Computed values

| Crystal | Case | Functional | Remark | Shortest Cu-O distance from the solute [Å] | Bader charge of the Cu solute [e] | Voronoi volume of the Cu solute [Å³] |
|---|---|---|---|---|---|---|
| Cu at the Ir(111)/α-quartz SiO<sub>2</sub>(0001) coincidence interface with O-terminated SiO<sub>2</sub> | optimal segregation site, A = 0.83 nm² per solute, coincidence lattice of 13:4 surface meshes, azimuthal rotation 13.9°, SiO<sub>2</sub> strained by -0.4% and -0.4% | DFT (r2SCAN) | an idealized interface, with no sites tried inside the SiO2; the partner has distorted | 1.87 | 0.90 | 11.5 |